Simulation summary

## MoOCl4/Mo(110)
detailed balance with unit sticking on r2SCAN+rVV10//rev-vdW-DF2 results
remark: the same calculation in rev-vdW-DF2 missed its lab check on binding energies; some starts fell apart, so it may be short-lived
log10 of the desorption rate constant in s⁻¹ at 200 °C: -54.3
log10 of the desorption rate constant in s⁻¹ at 300 °C: -41.8
log10 of the desorption rate constant in s⁻¹ at 400 °C: -33.1

## tetragonal Mg2Rh [I4/mmm, #139], r2SCAN-relaxed structure
r2SCAN with spin–orbit coupling + Boltzmann transport with a constant mean free path results
remark: the same calculation in r2SCAN missed its lab check
low-field ordinary Hall constant at 295 K for a field applied along the a direction (positive if hole-like): 0.641 ×10⁻¹⁰ m³/C
low-field ordinary Hall coefficient RH at 295 K for B ∥ c: 3.55 ×10⁻¹⁰ m³/C
directional mean of the ordinary Hall coefficient for ωcτ ≪ 1 at 295 K (RH < 0 for electrons): 1.61 ×10⁻¹⁰ m³/C

## neutral Fe atom interacting with a neutral Ba atom in vacuum, lowest-energy electronic solution found, vs. two non-interacting atoms
scalar-relativistic Hartree-Fock results
remark: not checked against measurements
potential energy of interaction with the atoms 0.7 Å apart: 682.4 eV
potential energy of interaction with the atoms 0.8 Å apart: 416.6 eV
potential energy of interaction with the atoms 0.9 Å apart: 254.0 eV
potential energy of interaction with the atoms 1 Å apart: 157.8 eV
potential energy of interaction with the atoms 1.1 Å apart: 101.0 eV
potential energy of interaction with the atoms 1.2 Å apart: 66.59 eV

## Ru (0001), bare, reaction Hf(OiPr)4 → Hf(OiPr)3* + OiPr* (Hf(OiPr)4 = tetraisopropoxohafnium) at a full inhibitor layer of butanethiol (bound by BuSH → C4H9S* + ½ H2; 5.7 per nm²), less one molecule per cell,, simulation cell cross-section 1.57 nm²
rev-vdW-DF2//r2SCAN+rVV10 results
remark: not checked against measurements; from a constrained structure, not a true saddle
TS energy relative to separated reactants: 3.34 eV
ΔE‡ (from the adsorbed state): 4.19 eV
shift of the transition-state energy by the inhibitor, inhibited less uninhibited surface, each at its best site: 5.52 eV

## amorphous SiO2 with 4.1 OH/nm², reaction O-H* + SiH2(NHtBu)2 → O-SiH2(NHtBu)* + tBuNH2 (first ligand exchange), periodic surface cell, 1.45 nm²
ωB97M-V//r2SCAN+rVV10 results
remark: not checked against measurements; one patch of a glass that a learned potential made
binding energy before reaction (negative if bound): -1.26 eV
energy of reaction between isolated reactants and isolated products: -0.90 eV
best-site reaction energy including product desorption, from separated reactants to separated products (best of the sites found): -1.33 eV
reaction energy from separated reactants to adsorbed products, before desorption: -1.50 eV
ΔE_des of the gaseous product: 0.61 eV

## gaseous SrBr2, name: strontium dibromide
CCSD(T)//ωB97X-D3(BJ) results
remark: not checked against measurements
IP_vert: 9.86 eV
adiabatic ionization energy (AIE): 8.87 eV
EA_v: 1.03 eV
electron affinity (adiabatic): 1.21 eV
E(neutral) − E(anion) at the anion's equilibrium geometry: 1.34 eV

## gas-phase DEA process e⁻ + Ti(OH) → Ti + OH⁻
PBE0-D3(BJ)//ωB97X-D3(BJ) results
remark: not checked against measurements; a ground state's spin is unsure
thermodynamic threshold energy at 0 K: 3.12 eV

## ZrO2 [P42/nmc], B on O's site
DFT-HSE06 results
highest stable charge state: 5 e
q_min (lowest stable charge state): -3 e

## gas-phase reaction Al(C2H5)2(CH3) → Al(C2H5)(CH2)(CH3) + CH3
optB88-vdW//PBE0-D3(BJ) results
remark: not checked against measurements
ΔrH(298 K): 330.2 kJ mol⁻¹

## bare TiN(100), F atom (in C5H2F5O2; bonded to C; one of 4 alike) of reacted hexafluoroacetylacetone (enol) (split into C5H2F5O2 (on Ti) and F (on Ti)), coverage 0.86 per nm²
PBEsol ΔSCF on r2SCAN+rVV10 geometries results
remark: not checked against measurements; other products may be lower
core-level F 1s binding-energy shift (relative to F bonded to C in gaseous Hhfac, 1.32 Å from its heavy neighbour, after adding the adsorbate-free surface's work function): -2.67 eV

## SiGe (F-43m) with N on 3.12% of the Si sites (7.3×10²⁰ cm⁻³), ordered alloy, periodic array of neutral dopants, at the undoped r2SCAN lattice, no spin-orbit coupling
TASK on r2SCAN geometries results
remark: not checked against measurements
energy of the L valley above the CBM (undoped): 0.541 eV

## O at the Σ19 (331)[1-10] symmetric tilt grain boundary in fcc Cu, at interstitial sites, 3.59 atoms nm⁻² of solute
DFT-r2SCAN results
remark: the solute changed the boundary's structure
minimum O-Cu distance: 2.07 Å
minimum O-O distance: 2.53 Å
Q_Bader of solute O: -1.10 e
extra boundary-normal displacement of the grains compared with the clean boundary (positive = expansion): 0.20 Å

## one Li atom on free-standing graphene with a single C vacancy whose 3 rim atoms are replaced by N
RPBE on r2SCAN+rVV10 geometries results
remark: the same calculation in r2SCAN+rVV10 missed its lab check
depth of the deepest binding site below the free-atom energy (positive if bound): 4.39 eV
transition-state energy for penetration relative to the free atom: -3.08 eV
ΔE_min (ref. adatom on pristine sheet): -3.35 eV
energy difference between the penetration transition state and an adatom on the pristine sheet, positive if the transition state is higher: -2.05 eV

## gaseous TiI2, name: titanium diiodide
PBE0-D3(BJ)//ωB97X-D3(BJ) results
remark: the singlet is spin-contaminated, so the true gap is probably about twice this
relative electronic energy of the singlet (triplet = 0): 0.42 eV

## amorphous In-Ga-Zn oxide (In:Ga:Zn = 3:1:2), O atom (bonded to 1 In, 1 Ga and 1 Zn at 1.83 to 2.12 Å), defect-free, quenched sample 4
HSE06 on r2SCAN geometries results
remark: such values missed their lab check; a learned potential made the glass
oxygen-17 quadrupolar coupling C_Q: 5.09 MHz

## a-InGaZnO (In:Ga:Zn = 1:3:2), O atom (neighbours Ga at 1.81 Å (which has 4 O), Ga at 1.82 Å (4 O), Zn at 2.30 Å (5 O); 2.85 Å from the defect) at interstitial H (charge -1; as H on metal; nearest metals Zn at 1.7 Å, Zn at 2.1 Å, Ga at 2.5 Å, In at 3.2 Å and Zn at 3.4 Å)
DFT-r2SCAN results
remark: not checked against measurements; a learned potential made the glass; usually not the lowest form at this charge; without the cell's charged background, about 0.2 eV higher per unit of positive charge; with the core hole its sign may differ
initial-state O 1s core-level binding energy shift relative to the O average in the defect-free film: -0.19 eV
O 1s binding energy shift in the initial-state approximation, relative to the same atom without the defect: -0.41 eV